Simulation summary

Within DFT-LDA, the (11$\bar{2}$0) LiSrP surface (space group P$\bar{6}$m2) (10.6 Å thick layer) is found to have an electron affinity (EA) of 2.93 eV. the (100) Hf$_2$Nb$_2$CN$_2$ surface (space group Imm2) (11.0 Å thick layer) was studied in r2SCAN+SOC (remark: doubtful: it includes the strain energy of another functional's geometry), where its surface energy γ equals 1.74 J m-2. Within DFT (PBEsol), SrMgCu$_2$Ga$_2$ (space group P$\bar{3}$m1) (remark: without LO-TO splitting) is found to have a maximum zone-center phonon frequency (no LO-TO splitting) of 266 cm^-1. Within r2SCAN+rVV10, the point defect $\mathrm{Va_{Fe}}^{0}$ (next to 8 Fe) in Fe$_7$Pt (space group Im$\bar{3}$m) (periodic cell with 32 atoms) is found to have a near-Fermi-level density of states (DOS, window half-width ≈ 0.4 eV) of 0.512 states/eV per atom, a DOS spin polarization near E$_F$ of -50.05 %, a net spin magnetisation per cell of 77.81 μB and a largest atomic spin magnetic moment of 3.078 μB. Mn$_3$Co$_2$ (space group C2/m) was studied in SCAN+rVV10, where its near-Fermi-level density of states (DOS, window half-width ≈ 0.2 eV) equals 1.327 states/eV per atom. the (100) KBiO$_2$ surface (space group C2/c) (6.4 Å thick layer) was studied in mTASK, where its valence band maximum below the vacuum level equals 4.62 eV. Within hybrid DFT (HSE06), the point defect $\mathrm{Va_{Si}}^{0}$ in Ge$_{11}$Si (space group P$\bar{4}$m2) (periodic cell with 48 atoms) is found to have a computed energy gap between occupied and unoccupied states of 0.000 eV. Within DD-r2SCANH, the point defect $\mathrm{Va_{Ca}}^{0}$ in calcium carbonate (space group P$\bar{1}$) (periodic cell with 30 atoms) is found to have a computed largest eigenvalue gap in the neighborhood of the Fermi level of 5.669 eV, a computed energy gap between occupied and unoccupied states of 2.255 eV, a net spin magnetisation per cell of 2 μB and a largest atomic spin magnetic moment of 0.436 μB.